At the RPBE level, a single Zn adatom at an A step (with a square microfacet) of Pd(111) (remark: the same calculation in r2SCAN+rVV10 missed its lab check on metal adatoms; the slab's magnetism may be an artefact) shows an adsorption energy at the step's foot, from the free atom (negative if bound) of -1.996 eV.

According to HSE06, substitutional Sb on the La site in hexagonal lanthanum sesquioxide (P-3m1, no. 164) (charge -1, spin 1/2, about Cs symmetry, nucleus: Sb with 3 O at 2.04 to 2.17 Å, part of the defect and with the most spin) (remark: this charge is never the stable one; the isotropic part lacks core polarization) has an isotropic ¹²¹Sb hyperfine coupling a of 230 MHz and an axial ¹²¹Sb hyperfine coupling b (A∥ = a + 2b) of 399 MHz.

At the r2SCAN on HSE06 geometries level, a complex of substitutional O on the N site and substitutional O on the N site in aluminium nitride (charge +1, spin 1/2, about Cs symmetry, nucleus: Al with 4 N at 1.88 to 1.90 Å, 3.12 Å from the atom with the most spin) (remark: this charge is never the stable one) shows a quadrupole coupling eQVzz/h of ²⁷Al of 1.52 MHz and a net spin on the atom (in its Voronoi cell) of 0.010 electrons.

According to LC-ωPBE-D3(BJ)/SMD//B3LYP-D4, the aqueous cleavage of the Si-O bond of Si(OH)3-OSiH3 (a cluster model of SiO2) by H3PO4 (1 further explicit water, etchant at 1 mol/L, associative path) (remark: this method missed its lab check; the change with temperature is unreliable) has a log10 of the Eyring rate per bond in s⁻¹ (80 °C, 1 mol/L of etchant) of 0.3 and a log10 of the Eyring rate per bond in s⁻¹ (160 °C, 1 mol/L of etchant) of 0.5.

At the r2SCAN on r2SCAN+rVV10 geometries level, a C atom (bonded to 3 H and N; C-N 1.48 Å; one of 2 alike) of intact adsorbed Hf(NEtMe)4 on OH-terminated amorphous InGaZnO4 (6.9 OH nm⁻²) (adsorbed at a surface density of 0.43 × 10¹⁴ per cm²) (remark: one small patch, and a learned potential made the glass; the surface is metastable, as it has a lower form; at best metastable, as a reacted form is lower) shows a Bader charge of C (ground state) of 0.29 e, a Bader charge of C (with the core hole, counting its charge) of -0.81 e, an adsorbate's gain of Bader electrons with the core hole (which overstates the charge transfer) of 0.14 and a range of the initial-state C 1s shifts over the like atoms (highest less lowest) of 0.05 eV.

At the rev-vdW-DF2 level, an ordered monolayer of the amine C12H27N (R-NH2 → RNH2*, R = dodecyl) on clean aluminum (111) surface (surface density 3.63 molecules per nm², 1 in each cell) (remark: not checked against measurements) shows a work function of the uncoated surface of 4.27 eV.

At the DD-RSH-CAM level, substitutional Gd on the Mo site in 2H-molybdenum(IV) selenide (remark: a charge may not be stable; this method missed its lab check) shows a lowest stable charge of -3 e.

At the r²SCAN level, titanium interstitial in amorphous In2O3 (in charge state +4, E_F = (E_VBM + E_CBM)/2, averaged over the most favourable site per cell) (remark: not checked against measurements; a learned potential made the glass) shows a solution energy (against bulk Ti) of -9.56 eV and a solution energy (against a free Ti atom) of -14.21 eV.

At the r2SCAN + T-matrix and Boltzmann transport level, La on Ga's site in alpha-Ga2O3 (R-3c) (neutral, La relaxed off the site, 1e20 defects/cm³) (remark: this method missed its lab check; the change in the bonds probably reaches beyond the atoms calculated) shows a lattice thermal conductivity at 300 K (perpendicular to c) of 13.4 W/(m K) and a lattice thermal conductivity at 300 K (along c) of 13.6 W/(m K).

At the LAK on r2SCAN geometries level, an H atom (of a hydroxyl; nearest O at 0.973 and 1.99 Å; its O has Ga at 1.85 Å (which has 4 O), In at 2.25 Å (4 O)) at interstitial H (charge -1; as a hydroxyl; nearest metals Ga at 2.5 Å, Ga at 2.6 Å, In at 2.7 Å, In at 3.2 Å and Ga at 3.2 Å) in amorphous In-Ga-O with In:Ga = 1:2 (remark: such values missed their lab check, which had only other elements; a learned potential made the glass; metals trap two of the electrons, and in HSE06 such forms are almost never as stable as charge +1) shows a quadrupole coupling C_Q of ²H of 0.272 MHz and a field-gradient asymmetry η of 0.05.

According to r²SCAN, an O atom (bonded to 1 Ga and 3 Zn; 3.66 Å from the defect) at an O vacancy holding one H (charge +1; as H on metal; the missing O was bonded to 2 Ga and 1 Zn; nearest metals Ga at 1.7 Å, Zn at 2.0 Å, Ga at 2.9 Å, Zn at 3.1 Å and Ga at 3.4 Å) in amorphous Ga-Zn-O with Ga:Zn = 1:5 (remark: not checked against measurements; a learned potential made the glass; without the cell's charged background, about 0.2 eV higher per unit of positive charge; with the core hole its sign may differ) has an initial-state O 1s binding-energy shift (relative to its element's mean in the defect-free film) of 0.14 eV and an initial-state O 1s binding-energy shift (relative to the same atom without the defect) of 0.05 eV.

At the r²SCAN level, an In atom (bonded to 5 O; to 6 O without the defect; 3.19 Å from the defect) at an O vacancy holding two H (charge +2; as one H on metal and a hydroxyl; the missing O was bonded to 4 In; nearest metals In at 2.1 Å, In at 2.3 Å, In at 2.3 Å, In at 2.6 Å and Ga at 3.5 Å) in amorphous 3:1:2 indium-gallium-zinc oxide (remark: such values missed their lab check, which had only other elements; a learned potential made the glass) shows a quadrupole coupling C_Q of ¹¹⁵In of 72 MHz and a field-gradient asymmetry η of 0.85.

At the r²SCAN level, a freestanding [110]-oriented nanowire, 1.62 nm in diameter, of tantalum monoarsenide (I4_1md, no. 109) (58 atoms/cell, cell formula Ta29As29, 300 K, I ∥ wire axis) (remark: not checked against measurements; partly reconstructed from the ideal cut; a lower structure may have been missed) shows a ballistic conductance of 3.27 G₀, a ballistic conductance per cross-sectional area of 0.122 ×10¹⁵ S/m², a ratio to the bulk's ballistic conductance per area of 2.80 and a ratio to the bulk's conductivity (at the same constant relaxation time) of 0.741.

According to HISS, substitutional Sc on the Sn site in cassiterite (tin(IV) oxide) (total magnetic moment 2 μB for q = +1 and 1 μB for q = 0) (remark: such values missed their lab check) has a relaxation energy (charge +1, from the geometry of charge 0) of 1.38 eV, a Huang Rhys factor (charge +1, from the geometry of charge 0) of 42, an effective phonon energy (charge +1, along the +1/0 configuration coordinate) of 29 meV, a relaxation energy (charge 0, from the geometry of charge +1) of 1.48 eV, a Huang Rhys factor (charge 0, from the geometry of charge +1) of 41 and an effective phonon energy (charge 0, along the +1/0 configuration coordinate) of 32 meV.

According to HSE06 ΔSCF on r2SCAN+rVV10 geometries, a Ge atom (in GeH2; bonded to 2 H, and to 2 O of the surface) of the adsorbed product of the step O-H* + O-GeH3* → (O)2GeH2* + H2 (earlier: Ge2H6 binds at O-H and loses GeH3 as GeH4; GeH3 = germyl) on OH-terminated amorphous SiO2 (4.1 OH nm⁻²) (adsorbed at a surface density of 0.69 × 10¹⁴ per cm²) (remark: not checked against measurements; one small patch, and a learned potential made the glass; the surface is metastable, as it has a lower form; a 3p hole stands in for the 3d one; the product may have lower forms) has a core-level Ge 3d5/2 binding-energy shift (relative to Ge bonded to 3 H and Ge in gaseous Ge2H6) of 1.52 eV.

At the r²SCAN level, hydrogen interstitial at the Al-core 90-degree Shockley partial in aluminium arsenide (F-43m, no. 216) (Burgers vector 1/6⟨112⟩, line along ⟨110⟩, glide plane (111), core structure: glide set, with the double-period reconstruction, one defect per 16.1 Å of line) (remark: not checked against measurements) shows a transition level above the bulk valence band (+1/-1, in the bulk) of 0.81 eV.

At the rev-vdW-DF2//r2SCAN+rVV10 level, the ligand transfer F* + HfCl4 → Cl* + HfFCl3, which hands Cl to a top La atom (originally bonded to 9 F) on (0001) facet of LaF3 (in-plane supercell area: 1.33 nm2) (remark: not checked against measurements) shows an adsorption energy before reaction (negative if bound) of -1.54 eV, a reaction energy (from the separated reactants to the separated products) of -0.31 eV, a reaction energy (from the separated reactants to the adsorbed products, before desorption) of -1.69 eV and a desorption energy of the gaseous product of 1.38 eV.

At the r²SCAN level, vacancy-mediated In diffusion in tungsten monocarbide (P-6m2, no. 187) (substitutional on the W site, paired with V_W) (remark: this method missed its lab check) shows an activation energy of diffusion at a fixed vacancy concentration of 3.28 eV.

At the harmonic transition-state theory on RPBE//rev-vdW-DF2 level, the reaction Ir(CH2CHCHCH2)(Cp)* + O* → Ir(cyclo[CCHCHCHCH])(CH2CHCHCH2)* + OH* on Ir(211) precovered with 7.7 O per nm² (periodic surface cell of 1.82 square nanometres) (remark: may be too fast, as any rise to the separated fragments isn't counted) shows a log10 of the forward rate constant in s⁻¹ (200 °C, per site at unit coverages) of 2.1, a log10 of the forward rate constant in s⁻¹ (300 °C, per site at unit coverages) of 3.9 and a log10 of the forward rate constant in s⁻¹ (400 °C, per site at unit coverages) of 5.1.

According to TASK on r2SCAN geometries, MgZnO2 (Pmc2₁) containing 6.6×10²⁰ cm⁻³ Cl dopants on O sites (Cl occupancy of 1.56% of the O sites) (ordered alloy, periodic array of neutral dopants, site beside 2 Mg and 2 Zn, at the undoped r2SCAN lattice, site symmetry m, no spin-orbit coupling) (remark: not checked against measurements; another form is close in energy, and other methods may prefer it) has a band velocity relative to the undoped band's (corrected for the array's band folding, at the Fermi surface) of 0.99, a spectral weight kept by the unfolded band (at the Fermi surface) of 98 %, a share of the band on Cl (at the Fermi surface) of 0.8 % and a share of the band on the replaced atom before doping (at the Fermi surface) of 1.0 %.

At the HISS level, N_O with added H near the a-SiO2/a-InGaZnO4 interface (within non-crystalline InGaZnO4, 6.3 Å from interface no. 2) (remark: one site in one model; includes a wider rearrangement of the stack; an unsure charge correction; the passivant doesn't stay bonded at the defect; not checked against measurements) shows a binding energy (positive if bound) relative to a free H atom (charge +3 before and after) of 3.62 eV.

According to r²SCAN, an O atom (neighbours Ga at 1.82 Å (which has 4 O), Zn at 1.95 Å (4 O), In at 2.10 Å (6 O); 3.83 Å from the defect) at an O vacancy holding one H (charge -1; as H on metal; the missing O was bonded to 1 In and 2 Ga; nearest metals Ga at 1.8 Å, In at 2.4 Å, Ga at 2.8 Å, In at 3.4 Å and Ga at 3.5 Å) in amorphous 3:2:1 indium-gallium-zinc oxide (remark: such values missed their lab check; a learned potential made the glass; it may ionize in a larger cell; metals trap two of the electrons, and in HSE06 such forms are almost never as stable as charge +1) has a quadrupole coupling C_Q of ¹⁷O of 4.48 MHz and a field-gradient asymmetry η of 0.51.

According to PBEsol, substitutional As on the O site in monoclinic hafnium(IV) oxide (net defect charge +1, arsenic displaced on relaxation to a quasi-interstitial position by the empty threefold oxygen site) has a distance from As to Hf (the 3rd nearest Hf among the neighbors of As and of its starting site) of 3.16 Å and a stretching force constant between As and Hf (the 3rd nearest Hf among the neighbors of As and of its starting site) of 0.9 eV/Å².

At the optB88-vdW//rev-vdW-DF2 level, the reaction TiF4* → TiF3* + F* on Al-terminated Al3Ti(110) precovered with 17.1 H per nm² (1.4 nm² cell) (remark: the same calculation in rev-vdW-DF2 missed its lab check on clean surfaces' barriers; the layer rearranges into a higher form than its reference, and a lower one may exist; the search may have missed a lower arrangement of the layer) shows an activation barrier from the adsorbed reactant of 0.46 eV and an energy of the transition state relative to the gas-phase reactant of -0.70 eV.